- TiNbGe (P4/nmm), (100) surface, 10.8 Å film: WC (remark: doubtful: it includes the strain energy of another functional's geometry) surface energy per unit area 2.42 J m-2
- (001) Ca5Au2 surface (C2/c, monoclinic), 7.6 Å thick film: HSE12s (remark: doubtful: it includes the strain energy of another functional's geometry) surface energy per unit area 0.60 J m-2
- (100) CsAlH2 surface (Cmcm, orthorhombic), 8.9 Å thick film: HSE06 hybrid DFT surface energy per unit area 0.33 J m-2
- Ca6AuAg (I4/mmm), (100) surface, 7.8 Å film: HSE06 hybrid DFT (remark: doubtful: it includes the strain energy of another functional's geometry) surface energy per unit area 0.50 J m-2